Computed values

Formula & Space group & System & Theory & Remark & Result \\
\hline
AuPd2Sn & Ama2, #40 & - & PBEsol & - & density of states within about 0.2 eV of the Fermi level 0.479 states/eV per atom \\
NiAl6 & I4/mmm, #139 & - & PBE & - & density of states within about 0.2 eV of the Fermi level 0.373 states/eV per atom \\
SrScSn2Si2 & Amm2, #38 & -1% (001) biaxial strain & LDA & - & density of states within about 0.2 eV of the Fermi level 0.445 states/eV per atom; mean in-plane stress, positive in tension -1.093 GPa \\
Gd2SbO2 & I4/mmm & - & PBEsol & - & density of states within about 0.2 eV of the Fermi level 0.146 states/eV per atom; spin polarisation near the Fermi level -6.26 %; largest spin moment on one atom 6.769 μB \\
Ta2NbW3 & Cmmm, #65 & - & PBEsol & - & density of states within about 0.2 eV of the Fermi level 0.704 states/eV per atom \\
PtCo3GeS2 & R-3m, #166 & in the PtCo3SnS2 lattice & LDA & - & density of states within about 0.2 eV of the Fermi level 1.108 states/eV per atom; spin polarisation near the Fermi level -23.20 %; largest spin moment on one atom 0.789 μB \\
ScTaH2 & Pmmm, #47 & +0.75% (001) biaxial strain & PBE & - & density of states within about 0.2 eV of the Fermi level 0.380 states/eV per atom; mean Fermi velocity 3.527 10⁵ m/s \\
ζ′-Ag2Ga & - & +1% (0001) biaxial strain & PBEsol & doubtful & density of states within about 0.2 eV of the Fermi level 0.301 states/eV per atom \\